Calculated properties

r2SCAN run on Sc3SiSe2 [P-3m1] finished: volume per atom = 20.6 A^3/atom